First-principles data

At the r²SCAN-D4//PBE0-D3(BJ) level, the gas-phase reaction Be(NEtMe)2 → Be(NHMe)(NEtMe) + C2H4 (remark: not checked against measurements) shows a reaction enthalpy at 298 K of 88.3 kJ/mol. According to r²SCAN-D4//PBE0-D3(BJ), the gas-phase reaction HfBr3 → HfBr2 + Br (remark: not checked against measurements) has a reaction enthalpy at 298 K of 455.7 kJ/mol.